Computed values

Crystal; Space group; Case; Method; Formation energy [eV/atom]
triclinic Mo1 Ni2 O5; P-1; -; r²SCAN+U; -1.5
monoclinic Cr1 Na1 P2 S6; P2_1/c; -; r²SCAN; -0.7
monoclinic N4 O1 P2 Si1; P2_1; no spin; r²SCAN+rVV10; -0.8
Ti2NiBe; Pmmn; -; r²SCAN; -0.2
orthorhombic Al1 Sc1 Te3; Cmc2_1; no spin; r²SCAN+rVV10; -1.0
monoclinic Ba6 O1 S1 Si2; P2_1/c; -; r²SCAN+rVV10; -1.3
orthorhombic Cr2 Se5 Sn1; Pnna; -; r²SCAN+rVV10; -0.7
rhombohedral Au4 Cl1 P1; R-3m; -; r²SCAN+rVV10; 0.1
cubic Fe3 O5 Rb1; Fm-3; -; r²SCAN+U; -1.6
SrRu2SiBi2; Cm; -; r²SCAN; -0.5
tetragonal N2 W1; P4_2/mnm; -; r²SCAN; -0.2
monoclinic Ca1 Mg9 O15 V5; Cm; -; r²SCAN+U; -2.7